First-principles data

At the r²SCAN+rVV10 level, sodium substituting for hafnium in HfTe5 (space group Cmcm, #63) (1 in 6) shows an a of 4.014 Å, a unit-cell parameter b of 15.05 Å, a c lattice constant of 13.63 Å, a mean distance between the dopant and its 8 nearest neighbours of 3.211 Å and a volume change per atom of 2.295 %. According to DFT (r2SCAN), tellurium substituting for aluminum in zinc-blende AlP (3.7% Te) has an a of 5.504 Å, a mean distance between the dopant and its 4 nearest neighbours of 2.673 Å and a volume change per atom of 1.374 %. At the DFT (r2SCAN) level, chlorine substituting for selenium in Ba2TiS3Se (space group Immm, #71) (1 in 5) shows an a of 4.768 Å, a unit-cell parameter b of 4.954 Å, a c lattice constant of 15.73 Å, a mean distance between the dopant and its 2 nearest neighbours of 2.578 Å and a volume change per atom of -0.422 %. At the DFT (r2SCAN) level, In2NAs (space group Pmc21, #26) shows an a of 3.908 Å, a unit-cell parameter b of 6.791 Å, a c lattice constant of 6.397 Å, a calculated density of 6.233 g cm⁻³, a mean distance to the closest neighbouring atom of 2.299 Å and a minimum distance between any two atoms of 2.183 Å. According to DFT (r2SCAN), Y2MnPt3Al4 (space group C222) has an a of 5.856 Å, a unit-cell parameter b of 5.860 Å and a c lattice constant of 10.71 Å. According to DFT (r2SCAN), Fr2PtTe2 (space group Immm, #71) has an a of 4.079 Å, a unit-cell parameter b of 8.561 Å and a c lattice constant of 11.54 Å. According to r²SCAN+rVV10, bismuth substituting for tellurium in TaW3Se7Te (space group P3m1, #156) (1 in 4) has an a of 3.337 Å, a c lattice constant of 26.80 Å, a mean distance between the dopant and its 3 nearest neighbours of 3.026 Å and a volume change per atom of -0.289 %. At the DFT (r2SCAN) level, La3PdGe3 (space group Imm2, #44) shows an a of 4.282 Å, a unit-cell parameter b of 4.414 Å, a c lattice constant of 18.95 Å, a calculated density of 6.873 g cm⁻³, a mean distance to the closest neighbouring atom of 2.808 Å and a minimum distance between any two atoms of 2.435 Å. At the DFT (r2SCAN) level, ScSbSe (space group P4/nmm, #129) shows an a of 4.051 Å, a c lattice constant of 8.456 Å, a calculated density of 5.880 g cm⁻³, a mean distance to the closest neighbouring atom of 2.780 Å and an average nearest-neighbor distance around Se (CN = 5) of 2.901 Å. According to DFT (r2SCAN), La2Sc (space group R32, #155) has an a of 6.343 Å, a c lattice constant of 16.97 Å, a calculated density of 5.439 g cm⁻³, a mean distance to the closest neighbouring atom of 3.416 Å and a minimum distance between any two atoms of 3.299 Å. According to r²SCAN+D3(BJ), ruthenium substituting for gallium in beta-GaS (1 in 16) has an a of 3.585 Å, a c lattice constant of 15.27 Å, a mean distance between the dopant and its 4 nearest neighbours of 2.298 Å and a volume change per atom of -0.863 %. At the r²SCAN+rVV10 level, W2TiMoTe8 (space group P-6m2, #187) shows an a of 3.586 Å and a c lattice constant of 28.23 Å.